Q: What does LC-ωPBE-D3(BJ)/SMD//B3LYP-D4 with no outer waters give for the formation of [WO₂F₂(H₂O)₂] and H₂O from [WO₂F(OH)(H₂O)₂] and HF in aqueous solution (remark: not checked against measurements, and ωB97M-V/SMD's mean absolute error on binding constants is 8.1 log units)?
A: The log Keq at 25 °C is 5.7.

Q: What does r2SCAN-D4/SMD//B3LYP-D4 with 12 explicit outer waters give for the reaction of [Ge(OH)₆]²⁻ with C₂H₄O₂ in water to give [Ge(C₂H₃O₂)(OH)₅]²⁻ and H₂O (ligand, in any protonation state: acetate) (remark: not checked against measurements, and ωB97M-V/SMD's mean absolute error on binding constants is 1.8 log units)?
A: The log Keq at 25 °C is 3.9.

Q: What does PBE0-D3(BJ)/SMD//B3LYP-D4 with no outer waters give for the reaction of [MoO₂(O₂)₂]²⁻ with H₂O₂ in water to give [MoO(O₂)₃]²⁻ and H₂O (ligand, in any protonation state: peroxide) (remark: not checked against measurements, and ωB97M-V/SMD's mean absolute error on binding constants is 8.1 log units)?
A: The log Keq at 25 °C is 1.2.

Q: What does ωB97M-V/SMD//B3LYP-D4 with 12 explicit outer waters plus a DLPNO-CCSD(T) correction found without them give for ligand substitution in aqueous medium ([NbO(OH)₃(H₂O)₂] + C₂H₂O₄ ⇄ [NbO(C₂O₄)(OH)(H₂O)₂] + 2 H₂O) (ligand, in any protonation state: oxalate) (remark: not checked against measurements, and ωB97M-V/SMD's mean absolute error on binding constants is 1.8 log units)?
A: The log Keq at 25 °C is 9.3.

Task: estimate the PBE0-D3(BJ)/SMD//B3LYP-D4 with 12 explicit outer waters result for the formation of [SiF(OH)₃] and H₂O from [Si(OH)₄] and HF in aqueous solution (remark: not checked against measurements, and ωB97M-V/SMD's mean absolute error on binding constants is 1.8 log units).
Answer: log Keq at 25 °C 1.9

Q: What does r2SCAN-D4/SMD//B3LYP-D4 with 12 explicit outer waters give for the aqueous equilibrium [TeCl(OH)3(H2O)2] + Cl⁻ + H⁺ ⇌ [TeCl2(OH)2(H2O)] + 2 H2O (remark: not checked against measurements, and ωB97M-V/SMD's mean absolute error on binding constants is 1.8 log units)?
A: The log Keq at 25 °C is -3.6.

Task: estimate the r2SCAN-D4/SMD//B3LYP-D4 with no outer waters and a literature proton hydration energy result for the aqueous equilibrium [TiO(H2O)5]²⁺ + Cl⁻ + H⁺ ⇌ [TiCl(OH)(H2O)4]²⁺ + H2O (remark: not checked against measurements, and ωB97M-V/SMD's mean absolute error on binding constants is 8.1 log units).
Answer: log Keq at 25 °C 1.0

Q: What does r2SCAN-D4/SMD//B3LYP-D4 with no outer waters give for the aqueous equilibrium [TiO(C3H2O4)(H2O)3] + C3H4O4 ⇌ [Ti(C3H3O4)2(OH)2(H2O)] + H2O (ligand, in any protonation state: malonate) (remark: not checked against measurements, and ωB97M-V/SMD's mean absolute error on binding constants is 8.1 log units)?
A: The log Keq at 25 °C is 3.2.

Q: What does ωB97M-V/SMD//B3LYP-D4 with 12 explicit outer waters give for [SbF₂(OH)₂]⁻ + HF = [SbF₃(OH)]⁻ + H₂O (aqueous) (remark: not checked against measurements, and ωB97M-V/SMD's mean absolute error on binding constants is 1.8 log units)?
A: The log Keq at 25 °C is 2.6 and the standard Gibbs energy of reaction (ΔrG°) at 25 °C is -14.6 kJ/mol.

Task: estimate the DLPNO-CCSD(T)/CBS//B3LYP-D4 plus ωB97M-V/SMD solvation with no outer waters result for the formation of [Ge(HO₂)₂(OH)₂(H₂O)] and H₂O from [Ge(HO₂)(OH)₃(H₂O)] and H₂O₂ in aqueous solution (ligand, in any protonation state: peroxide) (remark: not checked against measurements, and ωB97M-V/SMD's mean absolute error on binding constants is 8.1 log units).
Answer: log Keq at 25 °C -3.5

Task: estimate the ωB97M-V/SMD//B3LYP-D4 with no outer waters result for the formation of [NbOF(OH)₂(H₂O)₂] and H₂O from [NbO(OH)₃(H₂O)₂] and HF in aqueous solution (remark: not checked against measurements, and ωB97M-V/SMD's mean absolute error on binding constants is 8.1 log units).
Answer: log Keq at 25 °C 9.9 and standard Gibbs energy of reaction (ΔrG°) at 25 °C -56.3 kJ/mol

Q: What does PBE0-D3(BJ)/SMD//B3LYP-D4 with 12 explicit outer waters give for the aqueous equilibrium [SiO(H2SiO4)(OH)2]²⁻ + H4SiO4 ⇌ [SiO(H2SiO4)(H3SiO4)(OH)]²⁻ + H2O (ligand, in any protonation state: silicate) (remark: not checked against measurements, and ωB97M-V/SMD's mean absolute error on binding constants is 1.8 log units)?
A: The log Keq at 25 °C is 5.2.

Task: estimate the r2SCAN-D4/SMD//B3LYP-D4 with 12 explicit outer waters result for the formation of [Zr(C₆H₅O₇)(OH)(H₂O)₄] and H₂O from [Zr(OH)₄(H₂O)₂] and C₆H₈O₇ in aqueous solution (ligand, in any protonation state: citrate) (remark: not checked against measurements, and ωB97M-V/SMD's mean absolute error on binding constants is 1.8 log units).
Answer: log Keq at 25 °C 9.4

Task: estimate the r2SCAN-D4/SMD//B3LYP-D4 with no outer waters result for the formation of [MoO₂(H₂PO₄)₂(H₂O)₂] and H₂O from [MoO₂(H₂PO₄)(OH)(H₂O)₂] and H₃PO₄ in aqueous solution (ligand, in any protonation state: phosphate) (remark: not checked against measurements, and ωB97M-V/SMD's mean absolute error on binding constants is 8.1 log units).
Answer: log Keq at 25 °C 1.3

Q: What does ωB97M-V/SMD//B3LYP-D4 with no outer waters give for VO₂(H₂O)₄+ + H₂O₂ = VO(O₂)(H₂O)₄+ + H₂O (aqueous) (ligand, in any protonation state: peroxide) (remark: not checked against measurements, and ωB97M-V/SMD's mean absolute error on binding constants is 8.1 log units)?
A: The log Keq at 25 °C is 6.5 and the standard Gibbs energy of reaction (ΔrG°) at 25 °C is -37.1 kJ/mol.

Q: What does LC-ωPBE-D3(BJ)/SMD//B3LYP-D4 with no outer waters give for [SbF₃(OH)₃]⁻ + HF = [SbF₄(OH)₂]⁻ + H₂O (aqueous) (remark: not checked against measurements, and ωB97M-V/SMD's mean absolute error on binding constants is 8.1 log units)?
A: The log Keq at 25 °C is 6.1.

Task: estimate the ωB97M-V/SMD//B3LYP-D4 with 12 explicit outer waters result for the aqueous equilibrium [Si(C2H4NO2)(OH)4]⁻ + C2H5NO2 ⇌ [Si(C2H4NO2)2(OH)3]⁻ + H2O (ligand, in any protonation state: glycinate) (remark: not checked against measurements, and ωB97M-V/SMD's mean absolute error on binding constants is 1.8 log units).
Answer: log Keq at 25 °C -4.8 and standard Gibbs energy of reaction (ΔrG°) at 25 °C 27.5 kJ/mol

Task: estimate the DLPNO-CCSD(T)/CBS//B3LYP-D4 plus ωB97M-V/SMD solvation with no outer waters result for the ligand exchange [Si(C₂O₄)(OH)₄]²⁻ + C₂H₂O₄ → [Si(C₂O₄)₂(OH)₂]²⁻ + 2 H₂O in water (ligand, in any protonation state: oxalate) (remark: not checked against measurements, and ωB97M-V/SMD's mean absolute error on binding constants is 8.1 log units).
Answer: log Keq at 25 °C 19.3

Task: estimate the LC-ωPBE-D3(BJ)/SMD//B3LYP-D4 with no outer waters result for the aqueous equilibrium [SiO(OH)3]⁻ + C6H5NO2 ⇌ [Si(C6H4NO2)(OH)4]⁻ (ligand, in any protonation state: picolinate) (remark: not checked against measurements, and ωB97M-V/SMD's mean absolute error on binding constants is 8.1 log units).
Answer: log Keq at 25 °C -2.1

Q: What does LC-ωPBE-D3(BJ)/SMD//B3LYP-D4 with no outer waters and a literature proton hydration energy give for the aqueous equilibrium [TaO(OH)3(H2O)2] + Cl⁻ + H⁺ ⇌ [TaCl(OH)4(H2O)] + H2O (remark: not checked against measurements, and ωB97M-V/SMD's mean absolute error on binding constants is 8.1 log units)?
A: The log Keq at 25 °C is 11.0.

Q: What does r2SCAN-D4/SMD//B3LYP-D4 with 12 explicit outer waters give for the formation of [SbF₃(H₂O)₂] and H₂O from [SbF₂(OH)(H₂O)₂] and HF in aqueous solution (remark: not checked against measurements, and ωB97M-V/SMD's mean absolute error on binding constants is 1.8 log units; a structure keeps a stray imaginary mode)?
A: The log Keq at 25 °C is 2.7.

Q: What does r2SCAN-D4/SMD//B3LYP-D4 with 12 explicit outer waters give for the aqueous equilibrium [MoO2F(OH)(H2O)2] + HF ⇌ [MoO2F2(H2O)2] + H2O (remark: not checked against measurements, and ωB97M-V/SMD's mean absolute error on binding constants is 1.8 log units)?
A: The log Keq at 25 °C is 0.8.

Q: What does PBE0-D3(BJ)/SMD//B3LYP-D4 with 12 explicit outer waters give for the aqueous equilibrium [MoO2(OH)2(H2O)] + C3H4O4 ⇌ [MoO2(C3H3O4)(OH)(H2O)] + H2O (ligand, in any protonation state: malonate) (remark: not checked against measurements, and ωB97M-V/SMD's mean absolute error on binding constants is 1.8 log units)?
A: The log Keq at 25 °C is 1.6.

Task: estimate the r2SCAN-D4/SMD//B3LYP-D4 with 12 explicit outer waters result for the aqueous equilibrium [Hf(OH)2(H2O)6]²⁺ + C5H8O2 ⇌ [Hf(C5H7O2)(OH)(H2O)4]²⁺ + 3 H2O (ligand, in any protonation state: acetylacetonate) (remark: not checked against measurements, and ωB97M-V/SMD's mean absolute error on binding constants is 1.8 log units).
Answer: log Keq at 25 °C 10.6